Calculated properties

crystal; symmetry; case; method; remark; result
orthorhombic LaCeTi2O6; Pmn2_1; -; r²SCAN+U shifted to the HSE06 gap; -; absorption coefficient at 589 nm from direct transitions 0.35 per μm
monoclinic Zr5Ir2; C2/c; -; r²SCAN; -; "electric field gradient Vzz at Ir 24.1 ×10²¹ V/m²; iridium electric field gradient (EFG) asymmetry parameter 0.82; absolute value of the nuclear quadrupole coupling constant of iridium 475 MHz; max. NQR freq. (Ir) 263 MHz"
triclinic sodium persulphate; P-1; holes; HSE06 + spin-orbit coupling; The holes are so heavy that they may hop rather than move in bands, which the calculation assumes; "Seebeck coefficient at 900 K and a carrier concentration of 1e+18 cm⁻³ 868 μV K⁻¹; Seebeck coefficient at 900 K and a carrier concentration of 1e+19 cm⁻³ 669 μV K⁻¹; Seebeck coefficient at 900 K and a carrier concentration of 1e+20 cm⁻³ 471 μV K⁻¹; Seebeck coefficient at 900 K and a carrier concentration of 1e+21 cm⁻³ 272 μV K⁻¹"
orthorhombic lanthanum monogermanide; Pnma; -; r²SCAN; -; "electric field gradient Vzz at La 5.66 ×10²¹ V/m²; lanthanum electric field gradient (EFG) asymmetry parameter 0.25; absolute value of the nuclear quadrupole coupling constant of lanthanum 28.2 MHz; max. NQR freq. (La) 6.00 MHz; electric field gradient Vzz at Ge -11.4 ×10²¹ V/m²; germanium electric field gradient (EFG) asymmetry parameter 0.41"
orthorhombic AuSnIrSe3; Cmcm; Mössbauer hyperfine parameters of 197Au; r²SCAN; -; "quadrupolar splitting for Au -3.13 mm/s; electric field gradient Vzz at Au -26.5 ×10²¹ V/m²; gold electric field gradient (EFG) asymmetry parameter 0.85"
orthorhombic PtAg3Au4; Immm; -; r²SCAN; -; "electric field gradient Vzz at Pt 4.73 ×10²¹ V/m²; platinum electric field gradient (EFG) asymmetry parameter 0.88"
tetragonal Pd5Pt4Ag; P4/mmm; -; r²SCAN + spin-orbit coupling; -; "MCA constant 0.71 MJ/m³; magnetic anisotropy energy (MAE) 0.096 meV per magnetic atom; anisotropy field 8.8 T; magnetic hardness parameter 4.64; theoretical limit of the magnetic energy product (BH)_max 8 kJ/m³"
monoclinic BaIrCl6; C2/c; -; r²SCAN+rVV10; -; calculated Eg 0.23 eV
rhombohedral Li3NpCl8; R-3m; Mössbauer hyperfine parameters of 237Np; r²SCAN+rVV10; -; Np isomer shift relative to NpAl2 -26 mm/s
Pnma LaRhO3(001) on Fm-3m PbTe(110); -; -; r²SCAN+rVV10 with HSE06 band edges; this method missed its lab check; barrier height for electrons going from the substrate to the film 0.75 eV
orthorhombic V3P6O20; C222_1; -; r²SCAN+U shifted to the HSE06 gap; -; absorption coefficient at 589 nm from direct transitions 7.5 per μm
tetragonal BaTiIr; P4/nmm; -; r²SCAN; -; "electric field gradient Vzz at Ir 2.09 ×10²¹ V/m²; iridium electric field gradient (EFG) asymmetry parameter 0.00; absolute value of the nuclear quadrupole coupling constant of iridium 41.3 MHz; max. NQR freq. (Ir) 20.6 MHz"